Relaxed structures from a DFT study of the reaction O-Zr(NEt2)3* + H2O → O-Zr(NEt2)2(OH)* + HNEt2 (co-reactant's ligand exchange; following O-H* + Zr(NEt2)4 → O-Zr(NEt2)3* + HNEt2; the grafted Zr is bonded to two O of the surface) on hydroxylated monoclinic ZrO2(-111), with 4.5 bridging OH per nm²

They can include metastable forms, forms that only their symmetry keeps from distorting, and reference structures, such as a clean host or a free molecule. Many lattices were held, and may come from another functional. Learned potentials proposed many of the starting structures, and made any amorphous part.

A slab (12 C, 43 H, 3 N, 79 O and 37 Zr atoms), relaxed in r2SCAN+rVV10 with the first 45 atoms held:
174
Lattice="11.9703 0 0 -4.9808 11.1149 0 0 0 30" pbc="T T F"
H 0.136 2.003 6.001
H 6.455 5.707 6.001
H 0.808 9.414 6
H 7.439 2.71 6.131
H 1.79 6.416 6.131
H -3.862 10.115 6.135
O -0.314 2.757 6.399
O 6.005 6.461 6.4
O 0.357 10.167 6.4
O 7.946 3.331 6.665
O 2.297 7.037 6.664
O -3.355 10.739 6.665
O 10.665 0.424 7.316
O 5.014 4.129 7.315
O -0.636 7.834 7.316
O 4.15 0.677 7.63
O 8.146 0.699 7.563
Zr 9.684 2.355 7.648
O -1.501 4.382 7.631
O 2.496 4.404 7.561
Zr 4.033 6.059 7.648
O -3.154 8.109 7.562
O 4.819 8.087 7.63
Zr -1.617 9.764 7.648
Zr 3.741 2.632 8.046
Zr -1.91 6.337 8.046
Zr 4.411 10.042 8.046
Zr 6.226 0.108 8.101
Zr 0.575 3.813 8.1
Zr 6.894 7.518 8.101
O 1.75 2.014 8.175
O 8.07 5.719 8.178
O 2.42 9.424 8.178
Zr 0.501 0.4 8.405
Zr 6.821 4.106 8.405
Zr 1.17 7.811 8.405
O 5.89 2.14 8.743
O 0.24 5.845 8.743
O 6.559 9.55 8.743
O -0.659 2.231 9.026
O 5.661 5.936 9.027
O 0.01 9.641 9.027
O 8.57 3.07 9.241
O 2.919 6.775 9.241
O -2.731 10.48 9.24
O 3.792 2.994 9.99
O -1.847 6.727 10
O 4.463 10.427 9.98
O 6.677 0.197 10.314
O 1.032 3.897 10.334
O 7.356 7.595 10.319
O 0.249 0.315 10.545
O 6.567 4.022 10.546
O 0.911 7.725 10.548
Zr 5.561 2.027 10.839
Zr -0.109 5.754 10.893
Zr 6.224 9.446 10.857
O -1.408 4.174 11.017
O 4.916 7.875 11.034
O 4.249 0.46 11.066
Zr -0.282 2.335 11.163
Zr 6.048 6.05 11.158
Zr 2.969 7.253 11.248
Zr 0.402 9.749 11.171
Zr 8.62 3.561 11.251
Zr -2.677 10.939 11.278
O 9.736 1.744 11.401
O 4.078 5.428 11.39
O -1.544 9.137 11.437
Zr 8.445 0.158 11.586
Zr 2.77 3.866 11.583
Zr -2.839 7.554 11.611
O 1.791 1.84 11.898
O 8.112 5.594 11.893
O 2.452 9.285 11.867
O 7.298 1.992 12.109
O 1.649 5.703 12.128
O -3.991 9.383 12.079
O 4.552 2.908 12.431
O 5.202 10.346 12.421
O -1.093 6.6 12.515
O -0.219 2.833 13.185
O 6.07 6.443 13.179
O 0.441 10.192 13.221
O 8.959 3.655 13.379
O 3.307 7.353 13.388
O -2.332 11.008 13.524
O 8.083 0.037 13.701
O 2.426 3.742 13.682
O -3.145 7.488 13.751
Zr 1.507 1.752 14.008
Zr 7.811 5.484 14.013
Zr 2.19 9.164 14.003
O 0.254 0.156 14.268
Zr 7.788 2.094 14.295
O 6.587 3.889 14.343
Zr 2.095 5.777 14.32
Zr -3.662 9.446 14.318
Zr 4.584 3.276 14.362
O 0.907 7.581 14.355
Zr 5.199 10.656 14.436
O 6.336 8.826 14.49
Zr -1.068 6.972 14.584
O 9.824 1.556 14.719
O 5.836 1.504 14.811
Zr -1.37 3.539 14.757
O 4.167 5.202 14.779
Zr 4.938 7.248 14.761
Zr -0.557 11.061 14.822
O 0.18 5.171 14.857
O 3.306 1.763 15.083
O -2.354 5.413 15.062
O -1.51 9.083 15.14
O 3.928 9.151 15.152
O 1.177 9.99 15.736
O 0.336 2.473 15.78
O 6.735 6.392 15.756
O 8.634 3.096 16.042
O 3.051 6.817 16.034
H 7.226 7.145 16.122
H 1.753 10.524 16.292
H 0.849 3.055 16.352
H 8.153 3.844 16.418
H 2.642 7.611 16.399
O -3.813 9.289 16.398
H 11.326 0.672 16.602
H 6.737 10.28 16.718
O 5.959 10.893 16.654
H 2.005 0.803 16.945
H -0.556 4.566 16.943
H 0.658 8.158 16.995
H 6.394 1.169 17.074
N -1.14 7.108 17.09
H 0.866 6.438 17.219
H 3.602 2.759 17.344
Zr -2.096 9.083 17.271
N -1.089 11.054 17.265
H 9.165 5.892 17.378
C 0.254 7.292 17.542
C 2.76 0.787 17.736
C -1.829 6.044 17.848
C -1.083 4.713 17.889
C 6.057 1.046 18.106
C 3.07 2.226 18.134
H 10.204 3.88 18.064
H 0.555 10.093 18.149
C 0.029 11.052 18.236
H 2.126 2.748 18.329
H 7.616 7.803 18.312
H 5.674 2.018 18.419
H 2.281 0.309 18.61
H 6.923 0.812 18.732
H -0.313 4.692 18.666
H -2.022 6.377 18.878
C 0.474 7.491 19.042
H 3.656 2.28 19.053
H 1.533 7.698 19.226
N -2.816 8.876 19.235
H 6.621 9.957 19.156
C 7.864 8.188 19.31
H -0.377 11.086 19.258
H -0.106 8.323 19.451
H 0.206 6.603 19.617
H 5.763 8.517 19.724
C 6.709 9.064 19.782
H 7.933 7.294 19.95
H -1.359 9.8 20.391
C -2.347 9.347 20.528
H 6.843 9.385 20.819
H -2.988 10.161 20.909
H -1.635 7.428 21.254
C -2.235 8.272 21.608
H -3.213 7.889 21.906
H -1.756 8.684 22.501

A slab (8 C, 32 H, 2 N, 79 O and 37 Zr atoms), relaxed in r2SCAN+rVV10 with the first 45 atoms held:
158
Lattice="11.9703 0 0 -4.9808 11.1149 0 0 0 30" pbc="T T F"
H 0.136 2.003 6.001
H 6.455 5.707 6.001
H 0.808 9.414 6
H 7.439 2.711 6.131
H 1.79 6.416 6.131
H -3.862 10.115 6.135
O -0.314 2.757 6.399
O 6.005 6.461 6.4
O 0.357 10.167 6.4
O 7.946 3.331 6.665
O 2.297 7.037 6.664
O -3.355 10.739 6.665
O 10.665 0.424 7.316
O 5.014 4.129 7.315
O -0.636 7.834 7.316
O 4.149 0.677 7.63
O 8.146 0.699 7.563
Zr 9.684 2.355 7.648
O -1.501 4.382 7.631
O 2.496 4.404 7.561
Zr 4.033 6.059 7.648
O -3.155 8.109 7.562
O 4.819 8.087 7.63
Zr -1.617 9.764 7.648
Zr 3.741 2.632 8.046
Zr -1.91 6.337 8.046
Zr 4.411 10.042 8.046
Zr 6.226 0.108 8.101
Zr 0.575 3.813 8.1
Zr 6.894 7.518 8.101
O 1.751 2.014 8.175
O 8.07 5.719 8.178
O 2.42 9.424 8.178
Zr 0.501 0.4 8.405
Zr 6.821 4.106 8.405
Zr 1.17 7.811 8.405
O 5.89 2.14 8.743
O 0.24 5.845 8.743
O 6.559 9.55 8.743
O -0.659 2.231 9.026
O 5.661 5.936 9.027
O 0.01 9.641 9.027
O 8.57 3.07 9.241
O 2.919 6.775 9.241
O -2.731 10.48 9.241
O 3.787 2.989 9.995
O -1.846 6.721 10
O 4.463 10.417 9.979
O 6.671 0.197 10.308
O 1.033 3.893 10.339
O 7.36 7.595 10.318
O 0.251 0.316 10.541
O 6.564 4.02 10.545
O 0.914 7.722 10.548
Zr 5.555 2.03 10.843
Zr 6.237 9.436 10.839
Zr -0.107 5.75 10.891
O -1.404 4.171 11.032
O 4.924 7.878 11.046
O 4.247 0.46 11.074
Zr -0.281 2.334 11.167
Zr 6.048 6.043 11.163
Zr 0.403 9.74 11.161
Zr 8.617 3.558 11.256
Zr 2.973 7.25 11.253
Zr -2.682 10.947 11.284
O 9.73 1.743 11.389
O 4.079 5.422 11.389
O -1.547 9.142 11.44
Zr 8.426 0.171 11.565
Zr 2.769 3.858 11.596
Zr -2.839 7.556 11.612
O 1.779 1.838 11.923
O 8.114 5.584 11.895
O 2.465 9.284 11.861
O 7.291 1.994 12.108
O 1.656 5.701 12.132
O -3.998 9.394 12.09
O 4.549 2.9 12.447
O 5.237 10.399 12.395
O -1.087 6.608 12.501
O -0.238 2.778 13.2
O 6.066 6.42 13.18
O 0.463 10.189 13.196
O 8.965 3.63 13.391
O 3.318 7.362 13.394
O -2.384 11.023 13.533
O 8.096 0.04 13.667
O 2.418 3.734 13.695
O -3.149 7.469 13.727
Zr 7.812 5.48 14.022
Zr 2.206 9.168 14.009
Zr 1.499 1.766 14.064
Zr 7.794 2.085 14.321
Zr 2.095 5.775 14.33
O 0.923 7.58 14.346
Zr 4.586 3.275 14.382
O 6.593 3.88 14.363
O 6.325 8.824 14.422
Zr -3.668 9.414 14.353
Zr 5.219 10.649 14.351
O 0.265 0.136 14.572
Zr -1.061 6.959 14.562
O 5.844 1.497 14.818
O 9.825 1.511 14.798
Zr -1.363 3.543 14.778
O 0.162 5.168 14.8
O 4.167 5.204 14.769
Zr 4.95 7.242 14.765
Zr -0.557 11.054 14.763
O 3.313 1.77 15.123
O -2.357 5.42 15.073
O -1.487 9.071 15.065
O 3.961 9.193 15.161
O 6.744 6.414 15.744
O 1.17 9.992 15.713
O 0.348 2.584 15.781
O 3.075 6.837 16.026
O 8.661 3.112 16.054
H 7.251 7.163 16.115
H 0.061 1.801 16.267
H 8.193 3.871 16.424
H 2.664 7.616 16.417
O -3.778 8.91 16.369
H 1.64 10.537 16.35
H 0.766 8.065 16.881
O -1.122 10.929 16.907
H -0.565 4.499 17.124
N -1.07 7.124 17.085
H 3.484 0.643 17.226
Zr -2.062 9.057 17.193
H 9.212 5.943 17.372
H 0.892 6.378 17.352
C 0.326 7.301 17.533
C -1.804 6.117 17.881
C -1.074 4.789 18.048
H -1.771 3.999 18.335
H 6.827 10.319 18.644
H -0.292 4.844 18.811
H 7.902 8.094 18.843
H -2.044 6.508 18.884
C 0.527 7.73 18.985
H 1.598 7.813 19.196
H 0.07 8.703 19.198
N -2.554 9.497 19.164
C -3.82 8.885 19.566
C 6.975 9.855 19.624
H 0.102 7.013 19.692
H -1.069 10.838 19.684
H 6.054 9.332 19.898
C -1.993 10.435 20.12
H 2.323 0.189 20.266
H 7.138 10.647 20.36
H -3.713 8.365 20.53
H -1.042 8.947 21.383
C -1.67 9.835 21.488
H -2.576 9.547 22.027
H -1.139 10.564 22.106

A slab (8 C, 32 H, 2 N, 79 O and 37 Zr atoms), relaxed in r2SCAN+rVV10 with the first 45 atoms held:
158
Lattice="11.9703 0 0 -4.9808 11.1149 0 0 0 30" pbc="T T F"
H 0.136 2.003 6.001
H 6.455 5.707 6.001
H 0.808 9.414 6
H 7.439 2.711 6.131
H 1.79 6.416 6.131
H -3.862 10.115 6.135
O -0.314 2.757 6.399
O 6.005 6.461 6.4
O 0.357 10.167 6.4
O 7.946 3.331 6.665
O 2.297 7.037 6.664
O -3.355 10.739 6.665
O 10.665 0.424 7.316
O 5.014 4.129 7.315
O -0.636 7.834 7.316
O 4.149 0.677 7.63
O 8.146 0.699 7.563
Zr 9.684 2.355 7.648
O -1.501 4.382 7.631
O 2.496 4.404 7.561
Zr 4.033 6.059 7.648
O -3.155 8.109 7.562
O 4.819 8.087 7.63
Zr -1.617 9.764 7.648
Zr 3.741 2.632 8.046
Zr -1.91 6.337 8.046
Zr 4.411 10.042 8.046
Zr 6.226 0.108 8.101
Zr 0.575 3.813 8.1
Zr 6.894 7.518 8.101
O 1.751 2.014 8.175
O 8.07 5.719 8.178
O 2.42 9.424 8.178
Zr 0.501 0.4 8.405
Zr 6.821 4.106 8.405
Zr 1.17 7.811 8.405
O 5.89 2.14 8.743
O 0.24 5.845 8.743
O 6.559 9.55 8.743
O -0.659 2.231 9.026
O 5.661 5.936 9.027
O 0.01 9.641 9.027
O 8.57 3.07 9.241
O 2.919 6.775 9.241
O -2.731 10.48 9.241
O 3.786 2.989 9.995
O -1.847 6.721 10.001
O 4.463 10.417 9.979
O 6.671 0.196 10.308
O 1.032 3.893 10.34
O 7.36 7.594 10.318
O 0.251 0.316 10.542
O 6.564 4.021 10.545
O 0.913 7.722 10.548
Zr 5.554 2.03 10.842
Zr 6.238 9.435 10.839
Zr -0.108 5.751 10.892
O -1.404 4.171 11.033
O 4.923 7.878 11.047
O 4.248 0.459 11.077
Zr -0.282 2.333 11.167
Zr 6.048 6.043 11.164
Zr 0.403 9.739 11.161
Zr 8.617 3.558 11.256
Zr 2.973 7.25 11.252
Zr -2.682 10.945 11.284
O 9.73 1.743 11.389
O 4.079 5.422 11.389
O -1.548 9.142 11.438
Zr 8.426 0.17 11.564
Zr 2.768 3.859 11.595
Zr -2.839 7.557 11.615
O 1.78 1.837 11.923
O 8.114 5.584 11.896
O 2.465 9.283 11.861
O 7.29 1.993 12.107
O 1.655 5.702 12.132
O -3.998 9.393 12.089
O 4.549 2.901 12.446
O 5.236 10.396 12.394
O -1.087 6.611 12.504
O -0.238 2.78 13.199
O 6.064 6.42 13.182
O 0.46 10.18 13.197
O 8.965 3.628 13.391
O 3.317 7.36 13.394
O -2.381 11.017 13.536
O 8.095 0.039 13.666
O 2.419 3.734 13.693
O -3.151 7.47 13.731
Zr 7.812 5.479 14.022
Zr 2.206 9.166 14.01
Zr 1.5 1.765 14.062
Zr 7.792 2.083 14.319
Zr 2.095 5.775 14.331
Zr 5.219 10.648 14.349
Zr 4.585 3.275 14.38
O 6.591 3.879 14.36
O 0.923 7.579 14.356
O 6.326 8.823 14.428
Zr -3.668 9.414 14.362
O 0.263 0.136 14.559
Zr -1.06 6.959 14.566
O 5.842 1.495 14.815
O 9.824 1.51 14.8
Zr -1.363 3.54 14.777
O 0.162 5.167 14.8
O 4.165 5.205 14.775
Zr 4.948 7.242 14.766
Zr -0.558 11.052 14.762
O 3.314 1.77 15.118
O -2.357 5.417 15.072
O -1.488 9.06 15.082
O 3.962 9.192 15.159
O 6.743 6.412 15.746
O 1.175 9.994 15.714
O 0.352 2.578 15.776
O 3.067 6.838 16.028
O 8.65 3.108 16.053
H 7.248 7.161 16.119
H 0.064 1.795 16.263
H 1.651 10.549 16.339
H 8.177 3.865 16.421
H 2.648 7.617 16.412
O -3.788 8.948 16.382
O -1.13 10.923 16.888
H -0.518 4.525 17.033
H 0.716 8.148 17.008
N -1.088 7.115 17.109
H 3.51 0.637 17.239
Zr -2.067 9.061 17.211
H 0.904 6.428 17.298
H 9.209 5.908 17.381
C 0.301 7.303 17.577
C -1.796 6.068 17.873
C -1.051 4.74 17.963
H -1.74 3.922 18.184
H -0.281 4.751 18.739
H 8.125 7.879 18.731
H 6.778 9.932 18.706
H -2.012 6.411 18.897
C 0.49 7.57 19.07
N -2.501 9.434 19.217
H 1.551 7.738 19.276
H -0.068 8.449 19.406
H 3.545 0.892 19.521
C -3.686 8.628 19.525
H -0.146 10.798 19.47
H 0.165 6.726 19.684
C 6.995 9.433 19.655
H 6.153 8.782 19.904
C 4.009 0.07 20.074
H -3.506 8.035 20.438
C -1.99 10.106 20.393
H 7.074 10.193 20.436
H 4.427 0.483 20.996
H -2.811 10.563 20.968
H -1.533 9.364 21.075

A slab (8 C, 32 H, 2 N, 79 O and 37 Zr atoms), relaxed in r2SCAN+rVV10 with the first 45 atoms held:
158
Lattice="11.9703 0 0 -4.9808 11.1149 0 0 0 30" pbc="T T F"
H 0.136 2.003 6.001
H 6.455 5.707 6.001
H 0.808 9.414 6
H 7.439 2.711 6.131
H 1.79 6.416 6.131
H -3.862 10.115 6.135
O -0.314 2.757 6.399
O 6.005 6.461 6.4
O 0.357 10.167 6.4
O 7.946 3.331 6.665
O 2.297 7.037 6.664
O -3.355 10.739 6.665
O 10.665 0.424 7.316
O 5.014 4.129 7.315
O -0.636 7.834 7.316
O 4.149 0.677 7.63
O 8.146 0.699 7.563
Zr 9.684 2.355 7.648
O -1.501 4.382 7.631
O 2.496 4.404 7.561
Zr 4.033 6.059 7.648
O -3.155 8.109 7.562
O 4.819 8.087 7.63
Zr -1.617 9.764 7.648
Zr 3.741 2.632 8.046
Zr -1.91 6.337 8.046
Zr 4.411 10.042 8.046
Zr 6.226 0.108 8.101
Zr 0.575 3.813 8.1
Zr 6.894 7.518 8.101
O 1.751 2.014 8.175
O 8.07 5.719 8.178
O 2.42 9.424 8.178
Zr 0.501 0.4 8.405
Zr 6.821 4.106 8.405
Zr 1.17 7.811 8.405
O 5.89 2.14 8.743
O 0.24 5.845 8.743
O 6.559 9.55 8.743
O -0.659 2.231 9.026
O 5.661 5.936 9.027
O 0.01 9.641 9.027
O 8.57 3.07 9.241
O 2.919 6.775 9.241
O -2.731 10.48 9.241
O 3.786 2.989 9.995
O -1.847 6.721 10
O 4.463 10.416 9.98
O 6.671 0.197 10.308
O 1.033 3.893 10.34
O 7.36 7.595 10.318
O 0.251 0.316 10.541
O 6.563 4.02 10.545
O 0.913 7.722 10.548
Zr 5.554 2.03 10.842
Zr 6.236 9.436 10.839
Zr -0.108 5.751 10.893
O -1.404 4.171 11.033
O 4.923 7.878 11.046
O 4.247 0.459 11.074
Zr -0.282 2.334 11.167
Zr 6.048 6.043 11.163
Zr 0.402 9.74 11.162
Zr 8.617 3.557 11.257
Zr 2.973 7.251 11.253
Zr -2.682 10.947 11.283
O 9.729 1.742 11.388
O 4.079 5.422 11.389
O -1.548 9.143 11.44
Zr 8.425 0.17 11.566
Zr 2.768 3.859 11.596
Zr -2.839 7.555 11.612
O 1.778 1.838 11.923
O 8.113 5.583 11.894
O 2.464 9.284 11.862
O 7.29 1.993 12.108
O 1.656 5.702 12.133
O -3.999 9.394 12.092
O 4.547 2.899 12.447
O 5.237 10.398 12.396
O -1.088 6.609 12.502
O -0.239 2.778 13.199
O 6.065 6.422 13.18
O 0.463 10.189 13.197
O 8.964 3.629 13.391
O 3.318 7.363 13.394
O -2.384 11.023 13.531
O 8.095 0.04 13.668
O 2.416 3.734 13.694
O -3.152 7.468 13.725
Zr 7.81 5.478 14.021
Zr 2.205 9.168 14.011
Zr 1.497 1.767 14.063
Zr 7.792 2.084 14.321
Zr 2.093 5.777 14.33
O 0.922 7.581 14.344
Zr -3.663 9.412 14.349
Zr 4.585 3.274 14.382
O 6.59 3.878 14.358
O 6.327 8.825 14.429
Zr 5.22 10.649 14.352
O 0.267 0.134 14.575
Zr -1.066 6.965 14.566
O 5.843 1.494 14.822
O 9.824 1.511 14.801
Zr -1.364 3.545 14.777
O 0.16 5.17 14.803
O 4.166 5.204 14.768
Zr 4.951 7.242 14.766
Zr -0.561 11.049 14.763
O 3.311 1.77 15.121
O -2.36 5.42 15.071
O -1.488 9.068 15.067
O 3.961 9.195 15.162
O 6.742 6.408 15.744
O 1.163 9.988 15.721
O 0.346 2.583 15.781
O 3.08 6.838 16.027
O 8.655 3.112 16.053
H 7.25 7.153 16.123
H 0.052 1.796 16.257
H 1.642 10.546 16.342
H 8.187 3.87 16.423
H 2.673 7.619 16.42
O -3.766 8.894 16.364
H 0.777 8.017 16.868
O -1.163 10.938 16.9
H -0.607 4.493 17.105
N -1.081 7.128 17.089
H 3.456 0.667 17.193
Zr -2.081 9.064 17.221
H 0.859 6.31 17.275
H 9.185 5.966 17.37
C 0.33 7.244 17.504
C -1.827 6.12 17.877
C -1.118 4.779 18.028
H 10.14 3.996 18.299
H 6.725 9.006 18.326
H -0.34 4.809 18.795
H 7.441 7.453 18.757
H -2.059 6.507 18.884
C 0.585 7.611 18.963
H 1.662 7.609 19.157
C 7.074 8.401 19.165
H 0.21 8.609 19.207
N -2.607 9.422 19.223
H -0.826 10.503 19.424
H 0.12 6.906 19.656
H 6.223 8.173 19.813
C -3.823 9.115 19.967
C -1.718 10.266 20.02
H 2.774 0.122 20.22
H -4.245 10.051 20.376
H -3.578 8.494 20.842
H -0.885 8.658 21.225
C -1.272 9.671 21.356
H -0.483 10.286 21.798
H -2.094 9.628 22.073

A slab (8 C, 32 H, 2 N, 79 O and 37 Zr atoms), relaxed in r2SCAN+rVV10 with the first 45 atoms held:
158
Lattice="11.9703 0 0 -4.9808 11.1149 0 0 0 30" pbc="T T F"
H 0.136 2.003 6.001
H 6.455 5.707 6.001
H 0.808 9.414 6
H 7.439 2.71 6.131
H 1.79 6.416 6.131
H -3.862 10.115 6.135
O -0.314 2.757 6.399
O 6.005 6.461 6.4
O 0.357 10.167 6.4
O 7.946 3.331 6.665
O 2.297 7.037 6.664
O -3.355 10.739 6.665
O 10.665 0.424 7.316
O 5.014 4.129 7.315
O -0.636 7.834 7.316
O 4.15 0.677 7.63
O 8.146 0.699 7.563
Zr 9.684 2.355 7.648
O -1.501 4.382 7.631
O 2.496 4.404 7.561
Zr 4.033 6.059 7.648
O -3.154 8.109 7.562
O 4.819 8.087 7.63
Zr -1.617 9.764 7.648
Zr 3.741 2.632 8.046
Zr -1.91 6.337 8.046
Zr 4.411 10.042 8.046
Zr 6.226 0.108 8.101
Zr 0.575 3.813 8.1
Zr 6.894 7.518 8.101
O 1.75 2.014 8.175
O 8.07 5.719 8.178
O 2.42 9.424 8.178
Zr 0.501 0.4 8.405
Zr 6.821 4.106 8.405
Zr 1.17 7.811 8.405
O 5.89 2.14 8.743
O 0.24 5.845 8.743
O 6.559 9.55 8.743
O -0.659 2.231 9.026
O 5.661 5.936 9.027
O 0.01 9.641 9.027
O 8.57 3.07 9.241
O 2.919 6.775 9.241
O -2.731 10.48 9.24
O 3.786 2.989 9.996
O -1.847 6.722 10
O 4.462 10.416 9.979
O 6.671 0.197 10.308
O 1.032 3.892 10.34
O 7.36 7.595 10.318
O 0.251 0.316 10.542
O 6.563 4.02 10.545
O 0.913 7.722 10.548
Zr 5.554 2.03 10.843
Zr 6.237 9.435 10.839
Zr -0.108 5.75 10.891
O -1.404 4.17 11.034
O 4.923 7.878 11.047
O 4.247 0.459 11.076
Zr -0.282 2.333 11.167
Zr 6.047 6.043 11.163
Zr 0.402 9.74 11.161
Zr 8.616 3.558 11.257
Zr 2.972 7.25 11.253
Zr -2.683 10.946 11.286
O 9.729 1.743 11.389
O 4.078 5.422 11.39
O -1.548 9.142 11.441
Zr 8.425 0.17 11.566
Zr 2.768 3.858 11.597
Zr -2.839 7.556 11.613
O 1.778 1.838 11.924
O 8.113 5.583 11.895
O 2.464 9.284 11.861
O 7.29 1.993 12.109
O 1.655 5.701 12.133
O -3.999 9.394 12.092
O 4.547 2.899 12.448
O 5.236 10.398 12.395
O -1.089 6.608 12.501
O -0.24 2.776 13.2
O 6.064 6.419 13.18
O 0.461 10.187 13.197
O 8.963 3.629 13.392
O 3.316 7.362 13.394
O -2.387 11.023 13.535
O 8.095 0.039 13.667
O 2.416 3.733 13.695
O -3.152 7.468 13.729
Zr 7.809 5.479 14.022
Zr 2.203 9.168 14.009
Zr 1.496 1.766 14.065
Zr 7.792 2.084 14.322
Zr 2.092 5.775 14.331
O 0.921 7.579 14.346
Zr 4.584 3.275 14.383
O 6.591 3.878 14.365
O 6.324 8.823 14.425
Zr -3.67 9.413 14.357
Zr 5.217 10.648 14.352
O 0.263 0.135 14.575
Zr -1.064 6.959 14.564
O 5.842 1.495 14.82
O 9.822 1.509 14.801
Zr -1.366 3.543 14.779
O 0.16 5.167 14.803
O 4.165 5.204 14.769
Zr 4.948 7.241 14.766
Zr -0.56 11.054 14.764
O 3.31 1.77 15.124
O -2.36 5.418 15.073
O -1.492 9.07 15.067
O 3.958 9.193 15.161
O 6.742 6.413 15.743
O 1.165 9.987 15.715
O 0.344 2.582 15.783
O 3.075 6.836 16.027
O 8.66 3.112 16.054
H 7.249 7.162 16.116
H 0.051 1.794 16.259
H 8.192 3.872 16.422
H 2.667 7.618 16.416
O -3.781 8.913 16.376
H 1.637 10.532 16.352
H 0.774 8.033 16.87
O -1.127 10.932 16.906
H -0.597 4.491 17.133
N -1.075 7.122 17.078
H 3.479 0.647 17.22
Zr -2.063 9.058 17.197
H 0.873 6.342 17.334
H 9.193 5.96 17.364
C 0.324 7.275 17.521
C -1.823 6.126 17.875
C -1.109 4.791 18.052
H 10.154 4.01 18.337
H -0.331 4.841 18.82
H -2.061 6.526 18.876
H 7.861 8.17 18.877
H 6.898 10.472 18.914
C 0.54 7.695 18.974
H 1.613 7.726 19.186
H 0.129 8.688 19.183
N -2.514 9.478 19.184
C -3.778 8.898 19.633
H 0.079 6.999 19.679
H -0.952 10.741 19.676
C 7.071 9.912 19.838
H 6.141 9.408 20.116
C -1.886 10.384 20.13
H 2.478 0.171 20.289
H -3.633 8.311 20.554
H -4.659 10.625 20.631
H -0.994 8.843 21.373
C -1.57 9.766 21.49
H -2.48 9.527 22.047
H -0.987 10.463 22.097

A slab (8 C, 32 H, 2 N, 79 O and 37 Zr atoms), relaxed in r2SCAN+rVV10 with the first 45 atoms held:
158
Lattice="11.9703 0 0 -4.9808 11.1149 0 0 0 30" pbc="T T F"
H 0.136 2.003 6.001
H 6.455 5.707 6.001
H 0.808 9.414 6
H 7.439 2.711 6.131
H 1.79 6.416 6.131
H -3.862 10.115 6.135
O -0.314 2.757 6.399
O 6.005 6.461 6.4
O 0.357 10.167 6.4
O 7.946 3.331 6.665
O 2.297 7.037 6.664
O -3.355 10.739 6.665
O 10.665 0.424 7.316
O 5.014 4.129 7.315
O -0.636 7.834 7.316
O 4.149 0.677 7.63
O 8.146 0.699 7.563
Zr 9.684 2.355 7.648
O -1.501 4.382 7.631
O 2.496 4.404 7.561
Zr 4.033 6.059 7.648
O -3.155 8.109 7.562
O 4.819 8.087 7.63
Zr -1.617 9.764 7.648
Zr 3.741 2.632 8.046
Zr -1.91 6.337 8.046
Zr 4.411 10.042 8.046
Zr 6.226 0.108 8.101
Zr 0.575 3.813 8.1
Zr 6.894 7.518 8.101
O 1.751 2.014 8.175
O 8.07 5.719 8.178
O 2.42 9.424 8.178
Zr 0.501 0.4 8.405
Zr 6.821 4.106 8.405
Zr 1.17 7.811 8.405
O 5.89 2.14 8.743
O 0.24 5.845 8.743
O 6.559 9.55 8.743
O -0.659 2.231 9.026
O 5.661 5.936 9.027
O 0.01 9.641 9.027
O 8.57 3.07 9.241
O 2.919 6.775 9.241
O -2.731 10.48 9.241
O 3.786 2.991 9.994
O -1.847 6.721 10.001
O 4.464 10.418 9.978
O 6.67 0.197 10.306
O 1.031 3.893 10.341
O 7.362 7.595 10.319
O 0.25 0.315 10.543
O 6.563 4.021 10.545
O 0.913 7.723 10.547
Zr 5.553 2.03 10.841
Zr 6.238 9.436 10.84
Zr -0.109 5.751 10.891
O -1.403 4.169 11.034
O 4.924 7.877 11.04
O 4.246 0.459 11.072
Zr -0.283 2.333 11.169
Zr 6.049 6.044 11.164
Zr 0.403 9.74 11.161
Zr 8.617 3.558 11.257
Zr 2.974 7.254 11.25
Zr -2.681 10.944 11.285
O 9.73 1.741 11.39
O 4.079 5.424 11.393
O -1.546 9.14 11.441
Zr 8.425 0.169 11.564
Zr 2.767 3.86 11.594
Zr -2.839 7.556 11.616
O 1.777 1.837 11.922
O 8.114 5.585 11.895
O 2.465 9.285 11.858
O 7.288 1.994 12.105
O 1.655 5.706 12.129
O -3.996 9.39 12.091
O 4.544 2.898 12.444
O 5.226 10.385 12.397
O -1.086 6.603 12.508
O -0.247 2.773 13.208
O 6.066 6.426 13.181
O 0.467 10.193 13.194
O 8.96 3.63 13.389
O 3.325 7.369 13.391
O -2.367 11.019 13.535
O 8.093 0.043 13.667
O 2.417 3.743 13.69
O -3.15 7.468 13.733
Zr 7.815 5.479 14.021
Zr 2.209 9.174 14.009
Zr 1.492 1.753 14.059
Zr 7.784 2.088 14.312
Zr 2.099 5.788 14.317
O 0.921 7.588 14.335
Zr 4.579 3.281 14.377
O 6.585 3.884 14.351
O 6.326 8.825 14.437
Zr -3.67 9.412 14.358
Zr 5.22 10.656 14.353
O 0.257 0.135 14.49
Zr -1.054 6.96 14.569
O 5.834 1.504 14.813
O 9.818 1.52 14.788
Zr -1.371 3.519 14.791
O 4.163 5.209 14.78
Zr 4.952 7.247 14.768
Zr -0.557 11.06 14.757
O 0.183 5.185 14.855
O 3.299 1.786 15.131
O -2.345 5.405 15.065
O -1.484 9.067 15.071
O 3.961 9.196 15.161
O 6.748 6.411 15.745
O 1.167 9.99 15.713
O 0.386 2.587 15.774
O 8.637 3.108 16.049
O 3.062 6.844 16.024
H 7.251 7.161 16.118
H 0.899 3.235 16.269
H 8.163 3.866 16.416
H 2.647 7.625 16.408
O -3.78 8.929 16.381
H 1.636 10.537 16.35
O -1.116 10.948 16.888
H 0.741 8.088 16.994
H -0.677 4.521 17.06
N -1.095 7.126 17.108
H 3.459 0.657 17.183
Zr -2.055 9.075 17.191
H 0.872 6.372 17.325
H 9.154 5.985 17.362
C 0.296 7.273 17.582
C -1.859 6.122 17.875
C -1.165 4.772 18.005
H 10.096 3.983 18.262
H -0.373 4.782 18.759
H -2.088 6.492 18.888
H 7.978 8.233 19
C 0.49 7.575 19.067
N -2.407 9.575 19.179
H 1.559 7.682 19.275
H -0.013 8.498 19.37
H 1.961 1.114 19.484
H -0.863 10.907 19.518
H 0.108 6.775 19.705
C -3.586 8.93 19.75
H 7.575 9.657 19.927
C -1.761 10.549 20.037
C 2.343 0.635 20.391
H -2.491 7.451 20.905
H 1.483 0.345 20.999
H 2.915 1.374 20.959
C -3.317 8.156 21.039
H -1.401 10.083 20.969
H 7.765 7.595 21.342
H -3.053 8.826 21.861
